Simulation summary

When a Cu_i center in monoclinic Ga2O3 is calculated with DFT-HSE06 (remark: a lower state may be missing; this method missed its lab check), the lowest stable charge is 0.00 e.
We ran ωB97M-V//r2SCAN+rVV10 on the etch step (*NH)2(*O)SiF + H(g) → (*NH)(*O)SiHF + *NH• (H• breaking the Si-N back bond, from the Si side; NH in place of two of the site's O neighbours) on hydroxylated α-cristobalite SiO2(101) with 4.9 single silanols per nm² (1.63 nm² cell) (remark: not checked against measurements) and found that its adsorption energy before reaction (negative if bound) is 0.03 eV.